Simulation summary

adsorbate-free Ir (111) facet, Ru atom (in O3Ru; bonded to 3 O, and to Ir of the surface) of reacted RuO4 (split into O3Ru (on Ir) and O (on Ir)), coverage 0.98 per nm²
functional: RPBE ΔSCF on r²SCAN+rVV10 geometries
remark: its lab check passed, but had no case like this; its calibration, in a metal, may not carry over; other products may be lower; less sure for a transition metal in a compound
core-level Ru 3d5/2 binding energy (from the Fermi level, calibrated to one measured line): 281.73 eV

adsorbate-free Ru (0001) facet, Ru atom (in C5H5Ru; bonded to 5 C, and to 3 Ru of the surface) of the adsorbed product of the step RuCp2 → Ru(C5H5)* + C5H5*, coverage 0.99 per nm²
functional: PBEsol ΔSCF on r²SCAN+rVV10 geometries
remark: its lab check passed, but had no case like this; the product may have lower forms; less sure for a transition metal in a compound
core-level Ru 3d5/2 binding energy (from the Fermi level, calibrated to one measured line): 279.79 eV
core-level Ru 3d5/2 binding-energy shift (relative to the substrate's own line): -0.20 eV

bare RuAl (110) substrate, surface Ru atom (bonded to 6 Al and 4 Ru, and to Ti and I of the adsorbate; 0.1 Å above the adsorbate-free surface's top heavy atom; one of 2 alike) beside reacted TiI4 (split into I3Ti (on Al and Ru) and I (on Al and Ru)), coverage 1.00 per nm²
functional: r²SCAN ΔSCF on r²SCAN+rVV10 geometries
remark: its lab check passed, but had no case like this; its calibration, in a metal, may not carry over; other products may be lower
core-level Ru 3d5/2 binding energy (from the Fermi level, calibrated to one measured line): 279.13 eV

gaseous tricarbonyl(1,3-cyclohexadiene)ruthenium (Ru(chd)(CO)3), Ru atom (bonded to 7 C), isolated molecule
functional: HSE06 ΔSCF on r²SCAN+rVV10 geometries
remark: its lab check passed, but lacked some of these elements; its calibration, in a metal, may not carry over; less sure for a transition metal in a compound
core-level Ru 3d5/2 binding energy (from the vacuum level, calibrated to one measured line): 287.27 eV

adsorbate-free Al (111) facet, Ru atom (in C8H10O2Ru; bonded to 6 C, and to 3 Al of the surface) of the adsorbed product of the step Ru(dmbd)(CO)3 → Ru(dmbd)(CO)2* + CO* (dmbd = 2,3-dimethylbutadiene), coverage 0.91 per nm²
functional: RPBE ΔSCF on r²SCAN+rVV10 geometries
remark: its lab check passed, but had no case like this; its calibration, in a metal, may not carry over; the product may have lower forms; less sure for a transition metal in a compound
core-level Ru 3d5/2 binding energy (from the Fermi level, calibrated to one measured line): 281.01 eV